Computed values

PBEsol gives TiMo2C2 (titanium molybdenum carbide) (P-3m1) a density of 7.82 g/cm³, an energy above competing phases of -30 meV/atom and a states at Fermi level of 0.37 per eV per atom. r2SCAN gives zinc cobaltite (P4_122) a density of 6.01 g/cm³, an energy above competing phases of 159 meV/atom and a cohesive energy of 4.52 eV/atom. r2SCANh gives Ti9SiO20 (I-4) a density of 3.92 g/cm³. PBEsol gives the Ca-Pd compound Ca8Pd (Fm-3m) a density of 2.09 g/cm³, an energy above competing phases of 22 meV/atom and a states at Fermi level of 1.02 per eV per atom. r2SCAN gives Ti2VC3 (titanium vanadium carbide) (P6_3/mmc) a density of 5.21 g/cm³, a cohesive energy of 6.95 eV/atom and a states at Fermi level of 0.357 per eV per atom. r2SCAN gives SrY2Te3 (strontium yttrium telluride) (P6_3/mmc) a density of 5.65 g/cm³, an energy above competing phases of 58 meV/atom, a cohesive energy of 4.47 eV/atom and a states at Fermi level of 0.49 per eV per atom. r2SCAN+rVV10 gives In4SbTe3 (Pm-3m) a density of 6.90 g/cm³, an energy above competing phases of 46 meV/atom, a cohesive energy of 2.94 eV/atom and a states at Fermi level of 0.31 per eV per atom. Experiment gives Pr2O2Se (P-3m1) a density of 6.65 g/cm³ (hexagonal). r2SCAN+rVV10 gives praseodymium oxyselenide (P-3m1) a density of 6.54 g/cm³ and an energy above competing phases of -119 meV/atom. r2SCAN predicts that Mg3ZnS4 (magnesium zinc sulfide) (P-43m) has a density of 2.53 g/cm³, an energy above competing phases of 35 meV/atom and a cohesive energy of 3.77 eV/atom. Measurements on Ca2B2O5 (P21/c) find a density of 2.85 g/cm³. r2SCAN predicts that Ca2B2O5 (P21/c) has a density of 2.75 g/cm³, an energy above competing phases of 6 meV/atom and a cohesive energy of 6.48 eV/atom. r2SCAN+rVV10 predicts that SnF3 (R-3c) has a density of 3.79 g/cm³, an energy above competing phases of 194 meV/atom, a cohesive energy of 3.95 eV/atom and a states at Fermi level of 0.17 per eV per atom. r2SCAN+U predicts that Ni6SiO8 (Fm-3m) has a density of 5.94 g/cm³ and an energy above competing phases of 15 meV/atom.